formula & space group & functional & result \\
\hline
Mn$_2$SrP$_2$ & I4/mmm & r²SCAN & rms atomic displacement of strontium per Cartesian direction at 0 K 0.048 Å; rms atomic displacement of manganese per Cartesian direction at 0 K 0.045 Å; rms atomic displacement of phosphorus per Cartesian direction at 0 K 0.051 Å \\
CaAl4O7 & C2/c & r²SCAN & rms atomic displacement of calcium per Cartesian direction at 0 K 0.048 Å; rms atomic displacement of aluminum per Cartesian direction at 0 K 0.044 Å; rms atomic displacement of oxygen per Cartesian direction at 0 K 0.056 Å \\
In$_2$BiTe$_4$ & P4/nnc & r2SCAN+rVV10 & rms atomic displacement of bismuth per Cartesian direction at 0 K 0.040 Å; rms atomic displacement of indium per Cartesian direction at 0 K 0.044 Å; rms atomic displacement of tellurium per Cartesian direction at 0 K 0.043 Å \\
CuY$_2$Ge$_4$O$_{12}$ & P$\bar{1}$ & r²SCAN & rms atomic displacement of yttrium per Cartesian direction at 0 K 0.036 Å; rms atomic displacement of copper per Cartesian direction at 0 K 0.043 Å; rms atomic displacement of germanium per Cartesian direction at 0 K 0.036 Å; rms atomic displacement of oxygen per Cartesian direction at 0 K 0.060 Å \\